Calculated properties

Compound	Space group	System	Theory	Remark	Result
CH4 adsorbed on Si(111), with one H on each top Si atom	-	coverage 0.87 per nm², intact	RPA@PBEsol//r²SCAN+rVV10	not checked against measurements	Ead (negative values indicate attraction to the surface) -0.06 eV
an adatom of O on free-standing monolayer 1T-ZrS2	-	-	dielectric-dependent range-separated hybrid r²SCAN	a charge is only barely stable	charge state with the lowest formation energy at midgap EF 0.00 e; q_max (stable charge states) 2 e; lowest thermodynamically stable charge state -2 e
ScPdSi	Pnma	r2SCAN structure, axes b < a < c	LAK + Boltzmann transport with a constant mean free path	the same calculation in r2SCAN missed its lab check; so anisotropic that a polycrystal's value can lie far from the mean	low-field Hall coefficient R0 for H ∥ a at T = 295 K 2.99 ×10⁻¹⁰ m³/C; ordinary Hall effect (OHE) coefficient in a weak b-axis magnetic field at 295 K (negative for electrons) 0.630 ×10⁻¹⁰ m³/C; low-field ordinary Hall coefficient RH at 295 K for B ∥ c 3.11 ×10⁻¹⁰ m³/C; ordinary ⟨RH⟩ (295 K, B → 0, orientation average) 2.25 ×10⁻¹⁰ m³/C
the reaction NH3* + Cl* → NH2* + HCl* on N-terminated ε-TaN(10-11)	-	-	harmonic transition-state theory on rev-vdW-DF2	this method missed its lab check on barriers; freeing the products takes more than this barrier; only an estimate, as no saddle converged; a reactant or product has no intact minimum	log10(kf/s⁻¹) at 200 °C, per site at unit coverages -5.8; log10(kf/s⁻¹) at 300 °C, per site at unit coverages -2.4; log10(kf/s⁻¹) at 400 °C, per site at unit coverages 0.0
InGaZnO4 (amorphous, quench rate = 270 K/ps)	-	O atom (bonded to 2 In and 2 Zn; 2.89 Å from the defect) at interstitial H (charge +1; as a hydroxyl; nearest metals Zn at 2.4 Å, In at 2.6 Å, Ga at 2.6 Å, In at 2.8 Å and In at 2.9 Å)	LAK on r²SCAN geometries	such values missed their lab check; a learned potential made the glass	¹⁷O quadrupole coupling constant (C_Q) -1.89 MHz
polar orthorhombic (Pca21) ZrO2 with Mg on 3.12% of the cation sites and compensating vacancies on 1.56% of the O sites	-	(001) film at 0% biaxial strain, one quasi-random Zr31MgO63 cell, uniform polarization reversal with oxygen crossing the cation planes, through Pbcm	LDA	the same calculation in r2SCAN+rVV10 missed its lab check; real films switch at far lower fields	homogeneous-switching coercive field from the path's steepest slope, forward 14.6 MV/cm; intrinsic coercive field from the maximum slope of the switching path, backward 14.6 MV/cm
gas-phase dissociative electron attachment e⁻ + SnH2(iPr) → SnH(iPr)⁻ + H	-	-	CCSD(T)//ωB97X-D3(BJ)	not checked against measurements	thermodynamic threshold (T = 0 K) 0.94 eV
RuAl (ruthenium aluminide)	Pm-3m	free-standing (100) slab, 1.04 nm thick,, 7 atomic layers, both faces Al-terminated	PBEsol on rescaled r²SCAN geometries	this method missed its lab check on elements' work functions	electron work function 3.25 eV
thermal ALD of IrSi on Si-terminated IrSi(011) (axes b < a < c) from IrCl(CO)3, then SiH3N(CH3)2	-	doses: 10 Pa for 2 s then 100 Pa for 10 s, with 5 s purges	a mean-field microkinetic model on optB88-vdW//rev-vdW-DF2 (worse than guessing on published processes)	this model missed its lab check; growth from the precursor alone may be false; the model has no sink for the precursor's carbon, so any that stays limits growth; some by-products' volatility is assumed; no growth of IrSi, with solid SiO2 favoured; that may be false, as this functional puts deposition too far uphill	net Ir gain per ALD cycle at a substrate temperature of 100 °C 0.00 atoms/nm²; net Si gain per ALD cycle at a substrate temperature of 100 °C 0.00 atoms/nm²
Re substituting for Pt in free-standing monolayer 1T-PtSe2	-	-	rev-vdW-DF2	not checked against measurements	formation energy when neutral (from hcp Re and fcc Pt) 1.74 eV
LiTaO3	R3c	LiNbO3-type structure, in uniaxial strain normal to (0001), lateral lattice held	PBEsol	-	true axial stress σt under 1.2% tensile strain 3.22 GPa; true axial stress σt under 3% tensile strain 7.78 GPa; true axial stress σt under 6% tensile strain 14.5 GPa; true axial stress σt under 9% tensile strain 20.2 GPa
Pd2Tl	Pnma	r2SCAN structure, axes b < a < c	HSE06 + Boltzmann transport with a constant mean free path	the same calculation in r2SCAN missed its lab check; so anisotropic that a polycrystal's value can lie far from the mean	low-field Hall coefficient R0 for H ∥ a at T = 295 K 1.42 ×10⁻¹⁰ m³/C; ordinary Hall effect (OHE) coefficient in a weak b-axis magnetic field at 295 K (negative for electrons) -2.93 ×10⁻¹⁰ m³/C; low-field ordinary Hall coefficient RH at 295 K for B ∥ c 4.67 ×10⁻¹⁰ m³/C; ordinary ⟨RH⟩ (295 K, B → 0, orientation average) 1.05 ×10⁻¹⁰ m³/C
adsorbate-free α-Al2O3(0001)	-	etch step *OH + *OH → *O + H2O(g) (H2O forming from OH and a neighbouring OH; once the site has reacted with 2 HBr), 1.37 nm² cell	r²SCAN+rVV10	not checked against measurements; the initial surface may have a lower form; the product is barely a minimum	reaction energy (to the adsorbed products, before desorption) 1.51 eV
hydrogen interstitial near the heterointerface of an amorphous SiO2 film on amorphous InGaZnO4	-	1.9 Å into the amorphous InGaZnO4 from interface 2, bonded to 1 O at charge +1, bonded to 1 O at charge -1, Fermi level at the VBM of amorphous InGaZnO4, against H2 molecules	r2SCAN	one site in one model; not checked against measurements	formation energy of the +1 charge state -2.13 eV
gaseous SiMe(OH)2⁻	-	singlet, anion of: dihydroxo(methyl)silicon	ωB97X-D3(BJ)	-	Hirshfeld atomic charge of Si -0.15 e; methyl ligand charge (Hirshfeld) -0.27 e; Hirshfeld charge on each OH ligand -0.29 e
4H-SiC(0001) (rest of the surface covered with H)	-	reaction SiH3* + H* → SiH2* + H2(g) (elimination from an adsorbed fragment; the group's H leaves with the other site's H, and its Si atom bonds to that site) at two neighbouring top atoms (Si-SiH3 and Si-H), 0.98 nm² cell	r²SCAN+rVV10	-	out-of-plane dipole moment change per cell from the starting surface to the transition state (outward positive) -0.01 e Å; outward dipole of the supercell after the reaction and removal of any gaseous by-product, minus that of the pre-reaction surface 0.04 e Å
clean W(110) surface	-	reaction MoCl5 → MoCl4* + Cl* at a full inhibitor layer of aniline (bound by aniline → C6H6N* + ½ H2; 2.0 per nm²), 1.48 nm² cell	r²SCAN+rVV10	an unconfirmed saddle; other bonds change too	TS bond length of the reacting Mo–Cl pair 3.07 Å; TS bond length of the reacting Mo–W pair 2.87 Å; TS bond length of the reacting Cl–W pair 2.62 Å
amorphous HfO2 with 2.5 S-for-O substitutions per nm² on its originally clean surface	-	1.20 nm² cell	HSE06//r²SCAN+rVV10	a rebuilt layer, which a real surface needn't reach; one patch of a glass that a learned potential made	change in the vacuum level from the unmodified surface, with potentials aligned deep in the slab 0.33 eV
gas-phase dissociation ZnMeF → ZnMe + F	-	-	B2GP-PLYP-D3(BJ)//ωB97X-D3(BJ)	not checked against measurements	bond strength (BDE, 0 K) 5.49 eV
rutile SnO2	P42/mnm	C on O's site, charge +4, C relaxed off the site, like an interstitial beside a vacancy	r2SCAN	-	on-site spring constant k_min of carbon in the most compliant direction 22.0 eV/Å²; C self-force constant in the principal direction of intermediate stiffness 61.7 eV/Å²; on-site force constant of C along the stiffest direction 66.4 eV/Å²
atomic O on the mixed Al/Ir-terminated IrAl(110) surface	-	-	rev-vdW-DF2	-	nearest-neighbour O_ads–Al_surf distance 1.83 Å; nearest-neighbour O_ads–Ir_surf distance 2.20 Å
wurtzite GaN	P63mc	interstitial W	r2SCAN	this charge state isn't settled	Bader charge on W for defect charge state q = +3 1.55 e
gas-phase dissociative electron attachment e⁻ + AlMeCl2 → AlMeCl + Cl⁻	-	-	B2GP-PLYP-D3(BJ)//ωB97X-D3(BJ)	not checked against measurements	thermodynamic threshold (T = 0 K) 1.54 eV
hexagonal lanthanum oxide	P-3m1	Na on the La site (Na_{La})	r²SCAN with HSE06 band edges	a further charge may be stable	highest thermodynamically stable charge state 0.00 e; lowest stable defect charge state -2 e
Ru(0001) with one hcp-bound O atom per four top-layer Ru atoms (2×2 periodicity)	-	Si atom (bonded to 2 N and 2 C) of intact adsorbed SiMe2(NMe2)2, coverage 0.99 per nm²	r²SCAN+rVV10	-	length of the Si–N bond 1.75 Å; smallest bonded Si–C distance 1.86 Å; longest Si–C bond length 1.87 Å; vertical offset Δz from the highest non-H atom of the pre-adsorption surface 3.2 Å
SiO adsorbed on tetragonal MoSi2(110) with mixed Mo/Si termination	-	-	r²SCAN+rVV10//rev-vdW-DF2	the same calculation in rev-vdW-DF2 missed its lab check	adsorption energy, with more negative values meaning stronger binding -2.69 eV; formation energy relative to H2O(g), SiH4(g) and H2(g) -0.93 eV
gaseous AlMe2	-	name: dimethylaluminium	ωB97M-V//ωB97X-D3(BJ)	-	Al 3p contribution to the hole orbital after ionisation without geometry relaxation 40 %; Al 3s contribution to the hole orbital after ionisation without geometry relaxation 29 %; C 2p contribution to the hole orbital after ionisation without geometry relaxation 15 %; H 1s contribution to the hole orbital after ionisation without geometry relaxation 5 %; C 2s contribution to the hole orbital after ionisation without geometry relaxation 4 %; ionized-orbital character not attributable to occupied free-atom shells (vertical ionization) 7 %
TiF4⁻ + AsH3⁺ ion-pair channel of gas-phase TiF4(AsH3) under electron impact	-	-	B2GP-PLYP-D3(BJ)//ωB97X-D3(BJ)	not checked against measurements	thermodynamic threshold (T = 0 K) 8.22 eV
gas-phase dissociative ionization e⁻ + TeMeBr → TeBr⁺ + CH3 + 2 e⁻	-	-	r²SCAN-D4//ωB97X-D3(BJ)	not checked against measurements	thermodynamic threshold (T = 0 K) 10.59 eV
polar orthorhombic (Pca21) ZrO2 with Y on 18.8% of the cation sites and compensating vacancies on 4.69% of the O sites	-	stress-free, one quasi-random Zr26Y6O61 cell, single domain, axis 1 the long one and 3 along the polarization as counted from fluorite	r²SCAN+rVV10	the polar phase is strongly distorted; a more distorted form of the stress-free polar phase is lower	clamped-ion term e33^(0) 0.41 C m⁻²; e33, ionic part -0.46 C m⁻²; clamped-ion elastic stiffness constant c33 422 GPa
bare Cu(111) surface	-	ordered monolayer of the amine C18H39N (R-NH2 → RNH2*, R = octadecyl)	BEEF-vdW on rev-vdW-DF2 geometries	not checked against measurements; a small difference, which magnifies errors	differential reaction energy per molecule from 3.64 to 4.55 molecules/nm² (negative = favorable) -2.2 eV; differential reaction energy per molecule from 4.55 to 5.21 molecules/nm² (negative = favorable) -1.1 eV
aqueous species Ga(C6H5N3)(H2O)5³⁺	-	octahedral, singlet, ligand bound by 1 ring N, protonated at ring N; ligand, in any protonation state: benzotriazole	ωB97M-V/SMD//B3LYP-D4 with no outer waters	-	HOMO level -9.573 eV; LUMO energy level (E_LUMO, potentially a diffuse state) -0.122 eV; implicit-solvent free energy of solvation -1769.4 kJ/mol; dipole moment μ about the centre of mass 17.92 D